DFT results

Compound; Space group; Method; Remark; Structural energy difference relative to the P41 form [meV atom⁻¹]
tellurium; P2_12_12_1, orthorhombic; r2SCAN+D3(BJ); doubtful; -2.66